Calculated properties

compound & symmetry & case & theory & dilute heat of solution of Ga [eV] & solution energy of Ga at the solubility limit [eV] & change in crystal volume on incorporating a single gallium impurity [Å^3] \\
\hline
CoIr$_2$ & Immm & Ga as a dilute alloying solute & r²SCAN & -0.66 & 0.20 & -0.1 \\
Cr$_2$Ti & Fd-3m & Ga as a dilute alloying solute & r²SCAN & -0.25 & 1.13 & 3.2 \\
AlB2-type B$_2$Nb & - & Ga as a dilute alloying solute & r²SCAN & 3.03 & 3.03 & 0.1 \\